Calculated properties

Q: What does ωB97M-V//ωB97X-D3(BJ) give for the gas-phase dissociative electron attachment e⁻ + NEt3 → NEt2⁻ + C2H5 (parent molecule: triethylamine) (remark: not checked against measurements)?
A: The thermodynamic threshold energy at 0 K is 2.47 eV.

Task: estimate the PBE0-D3(BJ)//ωB97X-D3(BJ) result for the gas-phase dissociative ionization e⁻ + NbF5 → NbF4⁺ + F + 2 e⁻ (remark: not checked against measurements).
Answer: thermodynamic threshold energy at 0 K 13.37 eV